Calculated properties

We ran r2SCAN-D4/SMD//B3LYP-D4 with no outer waters and a literature proton hydration energy on the acid dissociation [Te(C4H3O6)(OH)4]⁻ ⇌ [Te(C4H2O6)(OH)4]²⁻ + H⁺ in aqueous solution (ligand, in any protonation state: L-tartrate) (remark: the same calculation in ωB97M-V/SMD missed its lab check; the method's mean absolute error on like measurements is 4.0 log units) and found that its pKa at 25 °C is 2.7.
We ran PBE0-D3(BJ)/SMD//B3LYP-D4 with no outer waters and a literature proton hydration energy on the loss of H⁺ from [Sn(C6H5O2)(H2O)2]⁺ to give [Sn(C6H4O2)(H2O)2] in water (ligand, in any protonation state: catecholate) (remark: the same calculation in ωB97M-V/SMD missed its lab check; the method's mean absolute error on like measurements is 4.1 log units) and found that its pKa at 25 °C is 0.2.
We ran PBE0-D3(BJ)/SMD//B3LYP-D4 with 12 explicit outer waters on [Bi(C2H5NO2)(OH)(H2O)3]²⁺(aq) + H2O(aq) ⇌ [Bi(C2H4NO2)(OH)(H2O)4]⁺(aq) + H⁺(aq) (ligand, in any protonation state: glycinate) (remark: the same calculation in ωB97M-V/SMD missed its lab check; the method's mean absolute error on like measurements is 2.2 log units) and found that its pKa at 25 °C is 1.0.
When the loss of H⁺ from [Fe(C2H3O2)(H2O)5]⁺ to give [Fe(C2H3O2)(OH)(H2O)4] in water (ligand, in any protonation state: acetate) is calculated with ωB97M-V/SMD//B3LYP-D4 with 12 explicit outer waters (remark: this method missed its lab check; the method's mean absolute error on like measurements is 1.6 log units; a structure keeps a stray imaginary mode), the pKa at 25 °C is 9.1 and the standard Gibbs energy of reaction at 25 °C is 52.2 kJ/mol.
We ran r2SCAN-D4/SMD//B3LYP-D4 with 12 explicit outer waters on the loss of H⁺ from [Y(C2H6O7P2)(H2O)6]⁺ to give [Y(C2H5O7P2)(H2O)6] in water (ligand, in any protonation state: 1-hydroxyethane-1,1-diphosphonate) (remark: the same calculation in ωB97M-V/SMD missed its lab check; the method's mean absolute error on like measurements is 2.6 log units) and found that its pKa at 25 °C is 3.2.
We ran ωB97M-V/SMD//B3LYP-D4 with 12 explicit outer waters on the dissociation of aqueous [Sc(H2PO4)(H2O)5]²⁺ into [Sc(HPO4)(H2O)5]⁺ and H⁺ (ligand, in any protonation state: phosphate) (remark: this method missed its lab check; the method's mean absolute error on like measurements is 1.6 log units) and found that its pKa at 25 °C is 1.3 and its standard Gibbs energy of reaction at 25 °C is 7.2 kJ/mol.
We ran LC-ωPBE-D3(BJ)/SMD//B3LYP-D4 with no outer waters and a literature proton hydration energy on the conversion of aqueous [Sc(C5H7O2)(H2O)5]²⁺ to [Sc(C5H7O2)(OH)(H2O)3]⁺ and H⁺ accompanied by loss of one H2O (ligand, in any protonation state: acetylacetonate) (remark: the same calculation in ωB97M-V/SMD missed its lab check; the method's mean absolute error on like measurements is 4.1 log units) and found that its pKa at 25 °C is 2.0.
We ran DLPNO-CCSD(T)/CBS//B3LYP-D4 plus ωB97M-V/SMD solvation with no outer waters and a literature proton hydration energy on the dissociation of aqueous [Pt(C2O4)(H2O)2] into H⁺ and [Pt(C2O4)(OH)(H2O)]⁻ (ligand, in any protonation state: oxalate) (remark: the same calculation in ωB97M-V/SMD missed its lab check; the method's mean absolute error on like measurements is 4.4 log units) and found that its pKa at 25 °C is 5.0.
We ran PBE0-D3(BJ)/SMD//B3LYP-D4 with no outer waters and a literature proton hydration energy on [Ge(H3SiO4)2(OH)2](aq) + H2O ⇌ [Ge(H3SiO4)2(OH)3]⁻(aq) + H⁺(aq) (ligand, in any protonation state: silicate) (remark: the same calculation in ωB97M-V/SMD missed its lab check; the method's mean absolute error on like measurements is 4.1 log units) and found that its pKa at 25 °C is 8.8.
When the conversion of aqueous [Bi(CH3N5)(OH)(H2O)5]²⁺ to [Bi(CH3N5)(OH)2(H2O)3]⁺ and H⁺ accompanied by loss of one H2O (ligand, in any protonation state: 5-aminotetrazolate) is calculated with DLPNO-CCSD(T)/CBS//B3LYP-D4 plus ωB97M-V/SMD solvation with no outer waters and a literature proton hydration energy (remark: the same calculation in ωB97M-V/SMD missed its lab check; the method's mean absolute error on like measurements is 4.4 log units), the pKa at 25 °C is -0.2.
When the dissociation of aqueous [VO(NH3)(H2O)4]²⁺ into [VO(NH3)(OH)(H2O)3]⁺ and H⁺ is calculated with LC-ωPBE-D3(BJ)/SMD//B3LYP-D4 with no outer waters and a literature proton hydration energy (remark: the same calculation in ωB97M-V/SMD missed its lab check; the method's mean absolute error on like measurements is 4.1 log units), the pKa at 25 °C is 2.0.
We ran PBE0-D3(BJ)/SMD//B3LYP-D4 with 12 explicit outer waters on the dissociation of aqueous [Y(C2H3O2)(H2O)6]²⁺ into [Y(C2H3O2)(OH)(H2O)5]⁺ and H⁺ (ligand, in any protonation state: acetate) (remark: the same calculation in ωB97M-V/SMD missed its lab check; the method's mean absolute error on like measurements is 2.2 log units) and found that its pKa at 25 °C is 6.6.
When the dissociation of aqueous [WO2(C3H3O4)2(H2O)] into H⁺ and [WO2(C3H3O4)2(OH)]⁻ (ligand, in any protonation state: malonate) is calculated with r2SCAN-D4/SMD//B3LYP-D4 with 12 explicit outer waters (remark: the same calculation in ωB97M-V/SMD missed its lab check; the method's mean absolute error on like measurements is 2.6 log units; a species often fell apart among outer waters), the pKa at 25 °C is 0.7.
We ran ωB97M-V/SMD//B3LYP-D4 with no outer waters and a literature proton hydration energy on the aqueous reaction [Ba(C2HO4)(H2O)7]+ + H2O ⇄ [Ba(C2O4)(H2O)8] + H+ (ligand, in any protonation state: oxalate) (remark: this method missed its lab check; the method's mean absolute error on like measurements is 4.1 log units) and found that its pKa at 25 °C is 7.5 and its standard Gibbs energy of reaction at 25 °C is 42.9 kJ/mol.
When the reaction [Hg(SO4)(H2O)5] ⇌ [Hg(SO4)(OH)(H2O)2]⁻ + 2 H2O + H⁺ in aqueous solution (ligand, in any protonation state: sulfate) is calculated with ωB97M-V/SMD//B3LYP-D4 with 12 explicit outer waters plus a DLPNO-CCSD(T) correction found without them (remark: the same calculation in ωB97M-V/SMD missed its lab check; the method's mean absolute error on like measurements is 1.9 log units), the pKa at 25 °C is 2.1.
We ran r2SCAN-D4/SMD//B3LYP-D4 with no outer waters and a literature proton hydration energy on the loss of H⁺ from [Sr(C2H4NO2)(H2O)7]⁺ to give [Sr(C2H4NO2)(OH)(H2O)6] in water (ligand, in any protonation state: glycinate) (remark: the same calculation in ωB97M-V/SMD missed its lab check; the method's mean absolute error on like measurements is 4.0 log units) and found that its pKa at 25 °C is 16.9.
We ran r2SCAN-D4/SMD//B3LYP-D4 with no outer waters and a literature proton hydration energy on the conversion of aqueous [Mn(C2H8N2)(H2O)4]²⁺ to [Mn(C2H8N2)(OH)(H2O)2]⁺ and H⁺ accompanied by loss of one H2O (ligand, in any protonation state: ethylenediamine) (remark: the same calculation in ωB97M-V/SMD missed its lab check; the method's mean absolute error on like measurements is 4.0 log units) and found that its pKa at 25 °C is 11.0.
When the conversion of aqueous [Zn(C3H4N2)2(H2O)4]²⁺ to [Zn(C3H4N2)2(OH)(H2O)2]⁺ and H⁺ accompanied by loss of one H2O (ligand, in any protonation state: pyrazole) is calculated with ωB97M-V/SMD//B3LYP-D4 with 12 explicit outer waters (remark: this method missed its lab check; the method's mean absolute error on like measurements is 1.6 log units), the pKa at 25 °C is 6.9 and the standard Gibbs energy of reaction at 25 °C is 39.1 kJ/mol.
We ran r2SCAN-D4/SMD//B3LYP-D4 with 12 explicit outer waters on the reaction [Rh(NH3)(H2O)5]³⁺ ⇌ [Rh(NH3)(OH)(H2O)4]²⁺ + H⁺ in aqueous solution (remark: the same calculation in ωB97M-V/SMD missed its lab check; the method's mean absolute error on like measurements is 2.6 log units) and found that its pKa at 25 °C is -0.7.
We ran ωB97M-V/SMD//B3LYP-D4 with 12 explicit outer waters plus a DLPNO-CCSD(T) correction found without them on the dissociation of [Ag(C2H8N2)(H2O)2]⁺ into [Ag(C2H8N2)(OH)], H2O and H⁺ in water (ligand, in any protonation state: ethylenediamine) (remark: the same calculation in ωB97M-V/SMD missed its lab check; the method's mean absolute error on like measurements is 1.9 log units) and found that its pKa at 25 °C is 9.7.
When the loss of H⁺ from [Sc(C6H6O7)(H2O)4]⁺ to give [Sc(C6H5O7)(H2O)4] in water (ligand, in any protonation state: citrate) is calculated with ωB97M-V/SMD//B3LYP-D4 with 12 explicit outer waters (remark: this method missed its lab check; the method's mean absolute error on like measurements is 1.6 log units), the pKa at 25 °C is 3.1 and the standard Gibbs energy of reaction at 25 °C is 17.7 kJ/mol.
When the dissociation of aqueous [Y(H2PO4)(H2O)7]²⁺ into [Y(HPO4)(H2O)7]⁺ and H⁺ (ligand, in any protonation state: phosphate) is calculated with PBE0-D3(BJ)/SMD//B3LYP-D4 with 12 explicit outer waters (remark: the same calculation in ωB97M-V/SMD missed its lab check; the method's mean absolute error on like measurements is 2.2 log units), the pKa at 25 °C is -0.2.
We ran ωB97M-V/SMD//B3LYP-D4 with 12 explicit outer waters on the dissociation of aqueous [ScF3(H2O)3] into H⁺ and [ScF3(OH)(H2O)2]⁻ (remark: this method missed its lab check; the method's mean absolute error on like measurements is 1.6 log units) and found that its pKa at 25 °C is 7.1 and its standard Gibbs energy of reaction at 25 °C is 40.5 kJ/mol.